First-principles data

Rb2TeO3 in C2/m
functional: r2SCAN shifted to the HSE06 gap
lowest photon energy with direct absorption coefficient α_dir ≥ 1 μm⁻¹: 4.93 eV
calculated optical absorption onset relative to E_g: 0.15 eV
lowest photon energy with direct absorption coefficient α_dir ≥ 10 μm⁻¹: 4.99 eV
direct absorption coefficient at 589 nm: 0.00 per μm
maximum theoretical PV efficiency for a 0.5-micrometer-thick absorber (direct absorption only): 0.0 %

intermetallic Ca4MgAg in P4/mmm
functional: r²SCAN
interband part of Im ε(ω) at a photon energy of 3 eV: 3.1
interband part of Im ε(ω) at a photon energy of 5 eV: 2.8